SnSSe, free-standing 2D crystal, -0.75% in-plane uniaxial strain perpendicular to the shortest lattice vector
functional: DFT-PBE
remark: doubtful
CBM depth below vacuum: 5.46 eV

tetragonal AgPtTi2 in P4/mmm, No. 123
functional: DFT-PBE
mean density of states in a window of roughly ±0.2 eV centred on E_F: 1.229 states/eV per atom

trigonal Cu3S2Se in P3m1, No. 156
functional: PET-MAD-S 1.6 (machine-learned potential)
Voigt–Reuss–Hill shear modulus: 20.31 GPa
VRH-averaged elastic modulus E: 56.59 GPa
elastic stiffness c11: 112.0 GPa
elastic stiffness c12: 74.18 GPa
elastic stiffness c13: 72.85 GPa
elastic stiffness c33: 133.0 GPa

tetragonal MoCrO6 in P4mm, No. 99
functional: PBE+U
atomic volume: 14.9 A^3/atom

monoclinic BiSb3SeTe5 in Cm, No. 8, -3% (001) biaxial strain
functional: rev-vdW-DF2
remark: doubtful: it relaxed to a cell whose proportions differ from the given one's by over 8%
strain energy: 13.23 meV atom⁻¹
mean biaxial stress (tension positive): -2.258 GPa

rhombohedral AlBSb2 in R3m, No. 160
functional: DFT-PBE
E_f: 0.31 eV per atom

defect chalcopyrite mercury thiogallate
functional: DFT-PBE
m_h* (harmonic average over directions): 0.435 m_0

rhombohedral Ru8Nb2TaTi in R3m, No. 160
functional: PET-OMat-S (machine-learned potential)
atomic volume: 15.6 A^3/atom

orthorhombic tantalum pentoxide in Cmmm, No. 65, -0.5% (010) biaxial strain
functional: DFT-PBEsol
calculated bandgap energy: 2.05 eV
observed: unstrained Ta2O5 (phase not stated): band gap = 3.9 eV

cubic SnAl in Pm-3m, No. 221
functional: PBE+D3(BJ)
remark: doubtful
E − E(C2/m): 39.08 meV atom⁻¹

21R-SiC in R3m, +2.25% shear strain between [0001] and [1-100]
functional: Vashishta (force field)
strain energy: 2.055 meV atom⁻¹
τ_shear: 2.786 GPa

B2 CoAl in Pm-3m
functional: EAM (force field)
remark: without LO-TO splitting
highest-frequency Γ mode without LO–TO splitting: 293 cm⁻¹